DFT results

Q: What does r2SCAN+rVV10 give for berndtite (tin disulfide) (P-3m1, No. 164)?
A: The shear elastic modulus is 23 GPa and the E-modulus is 56 GPa.

Task: estimate the DFT (r2SCAN) result for MgCu<sub>2</sub>SiS<sub>4</sub> (I-42m, No. 121).
Answer: shear elastic modulus 32 GPa and E-modulus 86 GPa

Task: estimate the DFT (r2SCAN) result for WZrLi<sub>2</sub>O<sub>6</sub> (R3, No. 146).
Answer: shear elastic modulus 78 GPa and E-modulus 192 GPa

Task: estimate the DFT (r2SCAN) result for BiSnTi<sub>6</sub> (Pm-3, No. 200).
Answer: shear elastic modulus 57 GPa and E-modulus 145 GPa

Q: What does r2SCAN+rVV10 give for thallium molybdate (C2, No. 5)?
A: The shear elastic modulus is 12 GPa and the E-modulus is 32 GPa.

Task: estimate the r2SCAN+rVV10 result for Bi<sub>6</sub>In<sub>2</sub>Sr<sub>5</sub> (Pbam, No. 55).
Answer: shear elastic modulus 21 GPa and E-modulus 52 GPa

Task: estimate the r2SCAN+rVV10 result for ZnBeGe<sub>2</sub>As<sub>4</sub> (I-4, No. 82).
Answer: shear elastic modulus 51 GPa and E-modulus 125 GPa

Q: What does r2SCAN+rVV10 give for Y4Ge3 (I-43d)?
A: The shear elastic modulus is 48 GPa and the E-modulus is 118 GPa.

Q: What does DFT (r2SCAN) give for Pd<sub>4</sub>SrSi<sub>2</sub> (P4<sub>2</sub>/mnm, No. 136)?
A: The shear elastic modulus is 50 GPa and the E-modulus is 132 GPa.

Q: What does DFT (LDA) give for GaTi<sub>3</sub>C<sub>2</sub> (P6<sub>3</sub>/mmc, No. 194)?
A: The shear elastic modulus is 140 GPa and the E-modulus is 335 GPa.

Q: What does DFT (r2SCAN) give for Cs(NO3)2 (C2/c)?
A: The shear elastic modulus is 5 GPa and the E-modulus is 13 GPa.

Task: estimate the DFT (r2SCAN) result for Zn<sub>2</sub>Au<sub>3</sub>Sr (Cmcm, No. 63).
Answer: shear elastic modulus 21 GPa and E-modulus 58 GPa

Task: estimate the r2SCAN+rVV10 result for Sc5Te2 (C2/m).
Answer: shear elastic modulus 41 GPa and E-modulus 102 GPa

Q: What does DFT (r2SCAN) give for Sm3Rh2Ge3 (Cmcm)?
A: The shear elastic modulus is 44 GPa and the E-modulus is 114 GPa.

Q: What does r2SCAN+rVV10 give for Bi<sub>4</sub>SnNa<sub>5</sub> (P4/mmm, No. 123)?
A: The shear elastic modulus is 17 GPa and the E-modulus is 43 GPa.

Q: What does DFT (r2SCAN) give for CuZrMg<sub>2</sub> (P4/mmm, No. 123)?
A: The shear elastic modulus is 37 GPa and the E-modulus is 94 GPa.